DFT results

## Ni2CoV3 (110) [P4/mmm, tetragonal], 8.9 Å film
HISS results
DOS within ~0.2 eV of E_F: 0.638 states/eV per atom

## Sc5ZrRh4 [P4/mmm], (110) surface, 9.0 Å film
r2SCAN+SOC results
remark: doubtful
DOS within ~0.2 eV of E_F: 0.729 states/eV per atom

## NiTaTe2 [Pmna, orthorhombic], 2D sheet, 2 layers
vdW-DF-C09 results
DOS within ~0.2 eV of E_F: 0.494 states/eV per atom

## ZnNi2Sc (110) [P4/mmm, tetragonal], 11.0 Å film
r2SCAN results
DOS within ~0.2 eV of E_F: 0.448 states/eV per atom